Calculated properties

r2SCAN meta-GGA run on amorphous InGaZnO4 (cooled at 3 K/ps), In atom (bonded to 6 O; 3.94 Å from the defect) at an O vacancy holding one H (charge +1; as H on metal; the missing O was bonded to 1 Ga and 2 Zn; nearest metals Ga at 1.5 Å, Zn at 2.0 Å, Zn at 2.6 Å, Ga at 2.9 Å and Ga at 2.9 Å) (remark: not checked against measurements; a learned potential made the glass; includes a lasting rearrangement of the glass; without the cell's charged background, about 0.2 eV higher per unit of positive charge; with the core hole its sign may differ) finished: In 1s XPS binding energy shift (initial-state approximation) referenced to the mean of all In sites in the defect-free film = 0.44 eV, defect-induced initial-state shift in the In 1s binding energy of the same atom = -0.18 eV
r2SCAN meta-GGA run on amorphous oxide with a metal composition of In:Ga:Zn = 3:1:2, In atom (bonded to 5 O and 1 H; to 6 O without the defect; 2.04 Å from the defect) at an O vacancy holding two H (charge 0; as two H on metals; the missing O was bonded to 2 In, 1 Ga and 1 Zn; nearest metals In at 2.1 Å, In at 2.1 Å, Ga at 2.3 Å, Zn at 2.8 Å and Ga at 3.3 Å) (remark: not checked against measurements; a learned potential made the glass; includes a lasting rearrangement of the glass; with the core hole its sign may differ) finished: In 1s XPS binding energy shift (initial-state approximation) referenced to the mean of all In sites in the defect-free film = 0.00 eV, defect-induced initial-state shift in the In 1s binding energy of the same atom = 0.25 eV
r2SCAN meta-GGA run on amorphous In-Ga-Zn oxide (In:Ga:Zn = 3:1:1), In atom (bonded to 6 O; 3.84 Å from the defect) at an O vacancy (charge 0; the missing O was bonded to 3 In and 1 Ga; nearest metals In at 1.7 Å, Ga at 1.7 Å, In at 2.6 Å, In at 2.8 Å and In at 3.5 Å) (remark: not checked against measurements; a learned potential made the glass; with the core hole its sign may differ) finished: In 1s XPS binding energy shift (initial-state approximation) referenced to the mean of all In sites in the defect-free film = -0.14 eV, defect-induced initial-state shift in the In 1s binding energy of the same atom = -0.01 eV
r2SCAN meta-GGA run on amorphous oxide with a metal composition of In:Ga:Zn = 10:1:1, In atom (bonded to 6 O and 1 H; to 6 O without the defect; 2.11 Å from the defect) at interstitial H (charge -1; as H on metal; nearest metals Zn at 1.8 Å, In at 2.0 Å, In at 2.1 Å, Zn at 3.2 Å and In at 3.3 Å) (remark: not checked against measurements; a learned potential made the glass; usually not the lowest form at this charge; without the cell's charged background, about 0.2 eV higher per unit of positive charge; with the core hole its sign may differ) finished: In 1s XPS binding energy shift (initial-state approximation) referenced to the mean of all In sites in the defect-free film = 0.09 eV, defect-induced initial-state shift in the In 1s binding energy of the same atom = -0.01 eV